When NiAl2GeO6 in R3 is calculated with r2SCAN+U, the 1D u_rms(Ni) at 0 K is 0.037 Å, the 1D u_rms(Al) at 0 K is 0.042 Å, the 1D u_rms(Ge) at 0 K is 0.032 Å and the 1D u_rms(O) at 0 K is 0.048 Å.

We ran r²SCAN on K2Ag4S3 in C2/m and found that its 1D u_rms(K) at 0 K is 0.065 Å, its 1D u_rms(Ag) at 0 K is 0.053 Å and its 1D u_rms(S) at 0 K is 0.060 Å.

We ran r²SCAN on GaSnO(BO3) in Pnma and found that its 1D u_rms(Ga) at 0 K is 0.037 Å, its 1D u_rms(Sn) at 0 K is 0.036 Å, its 1D u_rms(B) at 0 K is 0.051 Å and its 1D u_rms(O) at 0 K is 0.054 Å.

When Mn2(SO4)(OH)2 in C2/c is calculated with r2SCAN+U, the 1D u_rms(Mn) at 0 K is 0.047 Å, the 1D u_rms(H) at 0 K is 0.134 Å, the 1D u_rms(S) at 0 K is 0.043 Å and the 1D u_rms(O) at 0 K is 0.062 Å.

When Li2Al2Si3O10·2H2O in Fdd2 is calculated with r²SCAN, the 1D u_rms(Li) at 0 K is 0.101 Å, the 1D u_rms(Al) at 0 K is 0.046 Å, the 1D u_rms(H) at 0 K is 0.156 Å, the 1D u_rms(Si) at 0 K is 0.043 Å and the 1D u_rms(O) at 0 K is 0.065 Å.

When Hg2GeSiAs4 in I-4 is calculated with r2SCAN+rVV10, the 1D u_rms(Hg) at 0 K is 0.045 Å, the 1D u_rms(Ge) at 0 K is 0.042 Å, the 1D u_rms(Si) at 0 K is 0.050 Å and the 1D u_rms(As) at 0 K is 0.043 Å.

We ran r2SCAN+U on MgGaMoO4 in Imma and found that its 1D u_rms(Mg) at 0 K is 0.049 Å, its 1D u_rms(Ga) at 0 K is 0.035 Å, its 1D u_rms(Mo) at 0 K is 0.031 Å and its 1D u_rms(O) at 0 K is 0.051 Å.

We ran r²SCAN on ErVO4 in I41/a and found that its 1D u_rms(Er) at 0 K is 0.030 Å, its 1D u_rms(V) at 0 K is 0.036 Å and its 1D u_rms(O) at 0 K is 0.056 Å.

When Ta4Rh5Sb5 in I-4 is calculated with r²SCAN, the 1D u_rms(Ta) at 0 K is 0.028 Å, the 1D u_rms(Rh) at 0 K is 0.032 Å and the 1D u_rms(Sb) at 0 K is 0.032 Å.

We ran r²SCAN on magnesium boron nitride (Mg3BN3) in P4/mmm and found that its 1D u_rms(Mg) at 0 K is 0.052 Å, its 1D u_rms(B) at 0 K is 0.058 Å and its 1D u_rms(N) at 0 K is 0.057 Å.

We ran r2SCAN+rVV10 on RbGaSbH in P3m1 and found that its 1D u_rms(Rb) at 0 K is 0.055 Å, its 1D u_rms(Ga) at 0 K is 0.047 Å, its 1D u_rms(Sb) at 0 K is 0.042 Å and its 1D u_rms(H) at 0 K is 0.141 Å.

When BiRuO4 in C2/c is calculated with r²SCAN, the 1D u_rms(Bi) at 0 K is 0.032 Å, the 1D u_rms(Ru) at 0 K is 0.030 Å and the 1D u_rms(O) at 0 K is 0.057 Å.

We ran r²SCAN on YAgW2O8 in P2/c and found that its 1D u_rms(Ag) at 0 K is 0.044 Å, its 1D u_rms(Y) at 0 K is 0.039 Å, its 1D u_rms(W) at 0 K is 0.030 Å and its 1D u_rms(O) at 0 K is 0.059 Å.

We ran r2SCAN+rVV10 on Bi2MnS4 in Fd-3m and found that its 1D u_rms(Bi) at 0 K is 0.039 Å, its 1D u_rms(Mn) at 0 K is 0.050 Å and its 1D u_rms(S) at 0 K is 0.056 Å.

When herbertsmithite (Cu3Zn(OH)6Cl2) is calculated with r²SCAN, the 1D u_rms(Cu) at 0 K is 0.045 Å, the 1D u_rms(Zn) at 0 K is 0.046 Å, the 1D u_rms(O) at 0 K is 0.059 Å, the 1D u_rms(H) at 0 K is 0.132 Å and the 1D u_rms(Cl) at 0 K is 0.060 Å.

We ran r²SCAN on TiV2C2 in Immm and found that its 1D u_rms(Ti) at 0 K is 0.040 Å, its 1D u_rms(V) at 0 K is 0.035 Å and its 1D u_rms(C) at 0 K is 0.049 Å.